Simulation summary

Within DFT-HSE06, chromium on the lead site (CrPb) in galena (PbS) (Fm-3m) (remark: this method missed its lab check on levels) is found to have a zero-phonon line (ZPL) for electron capture at q = +1 of 0.53 eV, a d_FC (electron capture, initial charge state +1) of 0.63 eV and a classical barrier for electron capture by multiphonon emission at a center of charge +1 of 0.00 eV.
Within LAK on r²SCAN geometries, an O atom (bonded to 4 In; 3.86 Å from the defect) at interstitial H (charge -1; as a hydroxyl; nearest metals In at 2.5 Å, In at 2.5 Å, In at 2.6 Å, In at 2.8 Å and In at 3.2 Å) in In-Ga-O in the amorphous phase (In:Ga at. ratio 3:1) (remark: such values missed their lab check; a learned potential made the glass; metals trap two of the electrons, and in HSE06 such forms are almost never as stable as charge +1; includes a lasting rearrangement of the glass) is found to have a ¹⁷O quadrupolar coupling constant C_Q of 1.32 MHz.
Within r²SCAN+rVV10, the etch step CCl4(g) → CCl3 (on 1 Sr) + Cl (on 2 Sr), where the CCl3 is held only through its Cl, with no bond from its C to the surface (CCl4 breaking its C-Cl bond) on clean SrO-terminated (001) surface of tetragonal SrTiO3 (1.21 nm² surface cell) (remark: the path was followed in a higher electronic state) is found to have a zero-point energy correction to the reaction energy, from separated reactants to product of -0.02 eV.
A Cl atom (in ClH2Si; bonded to Si, and to La of the surface) of reacted SiH2Cl2 (split into ClH2Si (on La and O) and Cl (on La)) on clean (0001) surface of hexagonal La2O3 (adsorbate coverage of 0.83 per nm²) was studied in HSE06 ΔSCF on r²SCAN+rVV10 geometries (remark: its lab check passed, but had no case like this; other products may be lower; a little less sure, as it converged slowly), where its Cl 2p3/2 core ionization energy (relative to the vacuum level of the surface with no adsorbate, calibrated using one experimental peak) equals 204.39 eV.
Within DFT-PBEsol, the band of the Ga-O stretch of OH bonded to Ga (the lower in wavenumber of 2 such; one mode per cell) at the reacting site before the step O-H* + Si(OEt)4 → O-Si(OEt)3* + EtOH on a-InGaZnO4 surface at a coverage of 6.9 OH/nm² (cell area 1.2 nm²) (remark: one small patch, and a learned potential made the glass) is found to have an average length of the stretching bonds of 1.829 Å.
Ir on In's site in bixbyite In2O3 (Ia-3) (on the In site with 6 O neighbours at a mean 2.18 Å, net spin 2 μB at charge +2 and 1 μB at charge +1) was studied in DD-r²SCAN (remark: the host also self-traps holes; from an extrapolated curve; such barriers missed their lab check, and real ones can be far lower), where its classical hole-capture energy barrier from the crossing of the configuration-coordinate curves, initial charge +1 equals 0.29 eV.
Within transition-state theory on r²SCAN+rVV10, the ligand transfer F* + GaCl3 → Cl* + GaFCl2, which hands Cl to a top Si atom (originally bonded to 3 O and 1 F) on amorphous SiO2 with 4.1 F per nm² (1.45 nm² cell) (remark: this method missed its lab check on barriers; one patch of a glass that a learned potential made; the products lie above the transition state; the surface is metastable, as it has a lower form) is found to have a log10(rate/s⁻¹) per free site, from the gas at 1 Torr and 150 °C of -6.5, a log10(rate/s⁻¹) per free site, from the gas at 1 Torr and 250 °C of -5.1, a log10(rate/s⁻¹) per free site, from the gas at 1 Torr and 350 °C of -4.1, a log10 k (k in s⁻¹) at 150 °C, starting from the adsorbed state of -2.7, a log10 k (k in s⁻¹) at 250 °C, starting from the adsorbed state of 0.0 and a log10 k (k in s⁻¹) at 350 °C, starting from the adsorbed state of 1.9.
One HF molecule in Si40O70 model of amorphous SiOₓ with x = 1.75 was studied in r²SCAN on r²SCAN+rVV10 geometries (remark: not checked against measurements; the glass is a bond-switching model), where its median lowest-site insertion energy E_ins (5 cells, free-gas reference, negative = bound) equals -0.42 eV.